Calculations on HCO on Ru(0001) with preadsorbed ethylbenzene (1.3 molecules/nm²) (1.59 nm² cell, PhEt: ethylbenzene) with RPBE//rev-vdW-DF2 (remark: the same calculation in rev-vdW-DF2 missed its lab check on clean surfaces; an adsorbed state may be short-lived) yield a formation energy relative to CH4(g), H2O(g) and H2(g) of 1.77 eV.
Calculations on NH2 adsorbed on Mo(110) precovered with 7.1 NH per nm² (1.12 nm² cell) with r2SCAN+rVV10//rev-vdW-DF2 (remark: the same calculation in rev-vdW-DF2 missed its lab check on clean surfaces; the layer has a lower arrangement that the search missed; the search may have missed a lower arrangement of the layer) yield a formation energy referenced to gas-phase NH3 and H2 of -1.07 eV and a change in adsorption energy relative to the clean surface (positive = weaker binding) of 0.23 eV.
With optB88-vdW//rev-vdW-DF2, we obtain for O adatom on the Rh(111) surface with an initial O areal density of 6.0 nm⁻² (1.01 nm² cell) (remark: the same calculation in rev-vdW-DF2 missed its lab check on clean surfaces) a formation energy referenced to gas-phase H2O and H2 of 0.74 eV and a change in adsorption energy relative to the clean surface (positive = weaker binding) of 0.58 eV.
With HSE06 (relaxed in HSE06), we obtain for a single N-for-O substitution in a low-density model of amorphous InGaZnO4 at 5.24 g/cm³ (at an O site originally bonded to Ga at 1.80 Å, Ga at 1.87 Å, Zn at 1.95 Å, Fermi level at the conduction band minimum, against ½N2 and ½O2) (remark: a learned potential made the glass; not checked against measurements, and a related check on crystals missed; one site in one model) a formation energy at charge +1 of 6.12 eV, a formation energy at charge 0 of 4.63 eV and a formation energy at charge -1 of 4.04 eV.